| Compound | Space group | Functional | Result |
|---|---|---|---|
| AlHfCo2(1 1 1) | Fm-3m | r2SCAN meta-GGA | surface energy per unit area 2.71 J m-2 |
| BaCsSi2NH6F22 | P1 | r2SCAN meta-GGA | density ρ 2.72 g/cm³; E_hull (compound itself excluded from the hull) 18 meV per atom; cohesive energy per atom 3.85 eV atom⁻¹ |